Calculated properties

Q: What does DFT (r2SCAN) give for a CaGe2/F-terminated diamond (111) Schottky junction?
A: The interfacial energy σ is -5.67 J/m^2.

Q: What does HSE06+SOC give for the In0.0625Ga0.9375As0.875P0.125/GaAs heterojunction, strained to GaAs (001)?
A: The conduction-band offset (GaAs minus In0.0625Ga0.9375As0.875P0.125) is 0.014 eV, the valence-band offset (In0.0625Ga0.9375As0.875P0.125 minus GaAs) is -0.036 eV, the theoretical Eg(In0.0625Ga0.9375As0.875P0.125) is 1.327 eV and the theoretical Eg(GaAs) is 1.304 eV.